DFT results

compound, space group, functional, result, experimental value
Ti4WC5, R-3m, "Eliashberg theory (on r²SCAN's linear response, with PBEsol's spin-orbit correction)", "coherence length ξ of the defect-free superconductor from r2SCAN, with any correction for spin-orbit interaction 126 nm; λ⟨ω²⟩ (r2SCAN, with any SOC correction) 1022 meV²; ω_log 23.5 meV", -
rocksalt AlN, -, DFT (r2SCAN), "lattice thermal conductivity along the a axis at 300 K from the Boltzmann transport equation with r2SCAN 75.33 W/m·K; r2SCAN lattice thermal conductivity κL in the b direction at 300 K from the phonon Boltzmann equation 75.33 W/m·K; lattice thermal conductivity along [001] at 300 K obtained by solving the BTE with r2SCAN force constants 75.33 W/m·K; Λ50 at 300 K (phonon BTE, r2SCAN) 66.2 nm; direction-averaged phonon thermal conductivity of the isotopically pure crystal at 300 K from the Boltzmann transport equation with r2SCAN 75.37 W/m·K; Γ_4ph/Γ_total of heat-carrying phonons at 300 K (r2SCAN, BTE) 5.6 %", "AlN (hexagonal, P63mc): thermal conductivity 285 W/(m K)"